First-principles data

tetragonal zirconium oxide sulfide; DFT-r2SCAN; calculated minimum direct band gap 1.19 eV
orthorhombic Pm2Se3 (Pnma); DFT-r2SCAN; volume 26.4 Å³/atom
Ba3Ir4In4 (I-43m); DFT-r2SCAN; net spin moment 0.00 μ_B/atom
monoclinic monocalcium gallate, Ag at the Ga position; r²SCAN, against HSE06's band edges; donor ionisation energy (E_C − E_D) 3.79 eV; acceptor ionisation energy (E_A − E_V) 2.54 eV; depth of the deepest CTL from the closest band edge 2.34 eV
α-dizinc pyrophosphate; DFT-r2SCAN; ρ_calc 4.16 g/cm3; E_compound − E_competing phases -16 meV per atom; crystal binding energy relative to isolated atoms 4.88 eV atom⁻¹; vs experiment: Zn2P2O7 (α, C2/c): density 4.13 g/cm³ (single crystal, X-ray density, X-ray diffraction)
cubic GaIn3Sb4 (P-43m), Ni in an interstitial position; r²SCAN+rVV10, against HSE06's band edges; donor ionisation energy (E_C − E_D) 0.19 eV; depth of the deepest CTL from the closest band edge 0.19 eV
Pb31BiSe32 (Pm-3m); r²SCAN+rVV10; ρ_calc 8.20 g/cm3; E_compound − E_competing phases 9 meV per atom; crystal binding energy relative to isolated atoms 3.53 eV atom⁻¹; density of states at the Fermi energy 0.11 per eV per atom
mitrofanovite Pt3Te4; rev-vdW-DF2; ΔE_f -0.36 eV atom⁻¹